HSE06 on r2SCAN geometries gives a Ga atom (bonded to 4 O at 1.81 to 1.95 Å) in amorphous Ga2O3 (defect-free, quenched sample 5) (remark: such values missed their lab check; a learned potential made the glass) a quadrupole interaction constant C_Q of the ⁷¹Ga nucleus of -24.5 MHz.

r2SCAN on r2SCAN+rVV10 geometries gives an O atom (bonded to C, and to Hf of the surface) of intact adsorbed CF3COOH on fluorinated (-111) facet of m-HfO2 (θ_F = 18.3 nm⁻²) (at a coverage of 0.76/nm²) (remark: the surface is metastable, as it has a lower form; a bond of the surface opens) a ground-state q_Bader(O) of -1.23 e, a Q_Bader of O (final state, incl. core-hole charge) of -0.71 e and an adsorbate Bader electron gain in the core-hole state (overstates charge transfer) of 0.14.

r2SCAN with half a core hole predicts that an O atom (neighbours Zn at 1.91 Å (which has 4 O), Zn at 1.93 Å (4 O), In at 2.15 Å (5 O); 3.14 Å from the defect) at an O vacancy (charge +2; the missing O was bonded to 1 In and 3 Zn; nearest metals Zn at 2.5 Å, In at 2.8 Å, Zn at 2.9 Å, Zn at 3.0 Å and Zn at 3.1 Å) in amorphous In-Zn oxide (In:Zn = 1:2) (1 eV broadening, energy scale calibrated to ZnO's measured peak) (remark: such values missed their lab check; a learned potential made the glass) has an onset energy of the oxygen K-edge NEXAFS spectrum at the 0.25 Mb level of 530.78 eV, an O K-edge XAS centroid (528–548 eV) of 538.73 eV, an E_peak (O K-edge XAS, peak 1 of 5) of 533.9 eV, an O K-edge XAS peak position (peak 2 of 5) of 535.7 eV, an oxygen K-edge NEXAFS peak position (3rd peak out of 5) of 537.4 eV and an O K-edge XANES peak energy (peak 4 of 5) of 539.5 eV.

DFT-HSE06 predicts that a mercury dopant on a silicon site in zincblende SiGe (an ordered alloy, charge +1, spin 3/2, about Td symmetry, nucleus: Ge with 3 Si at 2.38 Å and 1 Hg at 2.59 Å, 2.59 Å from the atom with the most spin, mean of 4 alike) (remark: the ground state is unsure; probably depends on the cell's size; sensitive to the k-mesh; the isotropic part lacks core polarization) has a smallest-magnitude principal value of the ⁷³Ge hyperfine tensor of -0.12 MHz, a germanium-73 hyperfine tensor eigenvalue with the middle absolute value of -0.12 MHz and a ⁷³Ge principal hyperfine coupling constant (largest in magnitude) of -13.3 MHz.